DFT results

Within HSE06, C on O's site next to Mg on Hf's site in monoclinic HfO2 (P21/c) (charge +1, spin 1/2, on the O site with 3 Hf at a mean 2.08 Å, about C1 symmetry, nucleus: O with 1 C at 1.43 Å, 2 Hf at 2.19 to 2.21 Å and 1 Mg at 2.46 Å, 1.43 Å from the atom with the most spin) is found to have a ¹⁷O principal hyperfine coupling constant (smallest in magnitude) of 4.25 MHz, a ¹⁷O principal hyperfine coupling constant (middle by magnitude) of 4.97 MHz, a principal component of A(¹⁷O) with the largest absolute value of -47.1 MHz and a core correction A1c to the ¹⁷O Fermi-contact hyperfine coupling of 13.1 MHz.